Computed values

| formula | symmetry | case | functional | result |
|---|---|---|---|---|
| SnMoS₄ | R3m | - | optB88-vdW | formation energy per atom -0.67 eV per atom |
| Zr₈FeNiCo₂ | P422 | - | DFT-HSE06 | electronic density of states near the Fermi level (within about 0.4 eV) 0.722 states/eV per atom; highest Gamma-point phonon wavenumber of the calculated cell 259.3 cm-1; ΔE_mix vs. I422 Zr₄FeCo and I422 Zr₄NiCo 4.488 meV/atom |
| NbWMo₄ | P1̄ | - | DFT (LDA) | electronic density of states near the Fermi level (within about 0.4 eV) 0.541 states/eV per atom |
| ScCdNi4 | F-43m | +2% uniaxial strain along [001] | DFT-HSE06 | electronic density of states near the Fermi level (within about 0.2 eV) 0.449 states/eV per atom; strain energy per atom 2.055 meV/atom; uniaxial stress (+ tensile, − compressive) 2.503 GPa |
| Ta₂TiFe₃Co₃Si₃ | Imm2 | - | PET-OMat-S (machine-learned potential) | modulus of rigidity (Hill average) 118.8 GPa; E_Hill 302.3 GPa; highest Gamma-point phonon wavenumber of the calculated cell 349.5 cm-1; ΔE_mix vs. F4̄3m TiFeCoSi and F4̄3m TaFeCoSi -5.725 meV/atom; νH 0.272; isotropic aggregate VP 6.353 km s⁻¹ |
| CsAsF₄ | C2 | - | DFT-r2SCAN | static εr 5.8 |
| InGaAsSb | Pmm2 | -4.5% strain along [100], no Poisson relaxation | DFT-r2SCAN | lowest zone-centre optic mode frequency (negative when imaginary) 28.89 cm-1 |
| Ba₄BiAsO₈ | Cmmm | +0.75% uniaxial strain parallel to [100] | DFT-r2SCAN | lowest zone-centre optic mode frequency (negative when imaginary) 17.04 cm-1 |